Calculated properties

r2SCAN+rVV10 on rev-vdW-DF2 geometries gives an ordered monolayer of the thiol C4H10S (R-SH → RS* + H*, R = butyl, H* on a surface anion) on clean RuO2(110) (remark: this kind of calculation missed its lab check; r2SCAN+rVV10's magnetism here may be an artefact; at one density or more, without spin, though the layer may be magnetic) a most favourable monolayer density in terms of energy per molecule (of 2.55, 3.4 and 5.1) of 2.55 molecules/nm².
optB88-vdW on rev-vdW-DF2 geometries gives an ordered monolayer of the carboxylic acid C7H6O2 (R-COOH → RCOO* + ½ H2, R = phenyl) on bare Au(111) (remark: this kind of calculation missed its lab check; without the herringbone reconstruction) a most favourable monolayer density in terms of energy per molecule (of 3.43, 3.92 and 4.58) of 4.58 molecules/nm².
BEEF-vdW on rev-vdW-DF2 geometries predicts that an ordered monolayer of the thiol C6H6S (R-SH → RS* + H*, R = phenyl, H* on a surface anion) on bare tetragonal SrTiO3(001), TiO2-ended (remark: this kind of calculation missed its lab check; at one density or more, not every molecule is bonded to the surface; at one density or more, protons moved, so the layer isn't quite the equation's product) has a most favourable monolayer density in terms of energy per molecule (of 2.2, 3.3 and 4.95) of 2.20 molecules/nm².
rev-vdW-DF2 predicts that an ordered monolayer of the thiol C18H38S (R-SH → RS* + ½ H2, R = octadecyl) on bare Ta(110) (remark: this kind of calculation missed its lab check) has a most favourable monolayer density in terms of energy per molecule (of 3.72, 4.35 and 5.21) of 3.72 molecules/nm².
optB88-vdW on rev-vdW-DF2 geometries predicts that an ordered monolayer of the phosphonic acid C12H11O3P (R-PO(OH)2 → RPO3H* + H*, R = biphenyl-4-yl, H* on a surface anion) on bare GaN(10-10) (remark: this kind of calculation missed its lab check; at one density or more, protons moved, so the layer isn't quite the equation's product) has a most favourable monolayer density in terms of energy per molecule (of 2.43, 3.04 and 4.06) of 3.04 molecules/nm².
BEEF-vdW on rev-vdW-DF2 geometries gives an ordered monolayer of the thiol C4H10S (R-SH → RS* + H*, R = butyl, H* on a surface anion) on bare monoclinic ZrO2(001) (remark: this kind of calculation missed its lab check) an energetically most favourable coverage on a per-molecule basis, of 2.48 and 3.73 of 2.48 molecules/nm².
BEEF-vdW on rev-vdW-DF2 geometries predicts that an ordered monolayer of the carboxylic acid C13H26O2 (R-COOH → RCOO* + H*, R = dodecyl, H* on a surface anion) on clean rutile SnO2 (110) surface (remark: this kind of calculation missed its lab check; sensitive to the slab's thickness; at one density or more, not every molecule is bonded to the surface; at one density or more, protons moved, so the layer isn't quite the equation's product) has a most favourable monolayer density in terms of energy per molecule (of 2.33, 3.11 and 4.66) of 2.33 molecules/nm².
optB88-vdW on rev-vdW-DF2 geometries predicts that an ordered monolayer of the sulfonic acid C18H38O3S (R-SO3H → RSO3* + H*, R = octadecyl, H* on a surface anion) on clean AlN(10-10) (remark: this kind of calculation missed its lab check) has a most favourable monolayer density in terms of energy per molecule (of 2.59, 3.24 and 4.32) of 3.24 molecules/nm².
r2SCAN+rVV10 on rev-vdW-DF2 geometries gives an ordered monolayer of the phosphonic acid C12H27O3P (R-PO(OH)2 → RPO3* + H2, R = dodecyl) on clean NiAl(110) (remark: this kind of calculation missed its lab check; at one density or more, the molecules pull a cation off the surface, and may etch it) an energetically most favourable coverage on a per-molecule basis, of 3.46 and 4.33 of 3.46 molecules/nm².
optB88-vdW on rev-vdW-DF2 geometries predicts that an ordered monolayer of the phosphonic acid C8H19O3P (R-PO(OH)2 → RPO3* + H2, R = octyl) on bare Pt(111) (remark: this kind of calculation missed its lab check) has a most favourable monolayer density in terms of energy per molecule (of 3.75, 4.28 and 5) of 4.28 molecules/nm².
optB88-vdW on rev-vdW-DF2 geometries gives an ordered monolayer of the phosphonic acid C12H24F3O3P (R-PO(OH)2 → RPO3H* + ½ H2, R = 12,12,12-trifluorododecyl) on bare Cu(100) (remark: this kind of calculation missed its lab check) a most favourable monolayer density in terms of energy per molecule (of 3.16, 3.94 and 4.51) of 4.51 molecules/nm².
optB88-vdW on rev-vdW-DF2 geometries predicts that an ordered monolayer of the aminosilane C12H29NSi (O-H* + R-SiMe2(NMe2) → O-SiMe2R* + HNMe2, R = octyl) on Si(111), with one OH on each top Si atom (remark: this kind of calculation missed its lab check; at one density or more, includes a rearrangement of the surface) has a most favourable monolayer density in terms of energy per molecule (of 2.23, 2.61 and 3.13) of 2.61 molecules/nm².
optB88-vdW on rev-vdW-DF2 geometries predicts that an ordered monolayer of the thiol C18H38S (R-SH → RS* + H*, R = octadecyl, H* on a surface anion) on bare hex-La2O3(0001) (remark: this kind of calculation missed its lab check; at one density or more, includes a rearrangement of the surface) has a most favourable monolayer density in terms of energy per molecule (of 2.99, 3.74 and 4.99) of 3.74 molecules/nm².
optB88-vdW on rev-vdW-DF2 geometries predicts that an ordered monolayer of the alcohol C10H5F17O (R-OH → RO* + ½ H2, R = 1H,1H,2H,2H-perfluorodecyl) on clean Ni(111) (remark: this kind of calculation missed its lab check) has a most favourable monolayer density in terms of energy per molecule (of 2.4, 2.75 and 3.21) of 3.21 molecules/nm².
r2SCAN+rVV10 on rev-vdW-DF2 geometries gives an ordered monolayer of the amine C18H39N (R-NH2 → RNH2*, R = octadecyl) on clean rutile TiO2 (110) surface (remark: this kind of calculation missed its lab check; sensitive to the slab's thickness; at one density or more, not every molecule is bonded to the surface) a most favourable monolayer density in terms of energy per molecule (of 2.61, 3.49 and 5.23) of 2.61 molecules/nm².